the RPA on the rivals' mixture (on r2SCAN's orbitals) gives Na4F (R-3m) a RPA energy relative to competing phases of 80 meV per atom.
the RPA on the rivals' mixture (on r2SCAN's orbitals) predicts that Be3Ni (Fm-3m) has a RPA energy relative to competing phases of 54 meV per atom.
the RPA on the rivals' mixture (on r2SCAN's orbitals) gives PbHg3Ti4O12 (Im-3) a RPA energy relative to competing phases of 24 meV per atom.
the RPA on the rivals' mixture (on r2SCAN's orbitals) predicts that Al2BeSiN4 (I-4) has a RPA energy relative to competing phases of 45 meV per atom.
the RPA on the rivals' mixture (on r2SCAN's orbitals) predicts that Ba2C6N (P-3m1) has a RPA energy relative to competing phases of 35 meV per atom.
the RPA on the rivals' mixture (on r2SCAN's orbitals) predicts that ZrCa4N3 (R-3m) has a RPA energy relative to competing phases of 94 meV per atom.
the RPA on the rivals' mixture (on r2SCAN's orbitals) predicts that Sn2NaN2 (R-3m) has a RPA energy relative to competing phases of 82 meV per atom.
the RPA on the rivals' mixture (on r2SCAN's orbitals) gives ζ′-SnAu5 a RPA energy relative to competing phases of -6 meV per atom.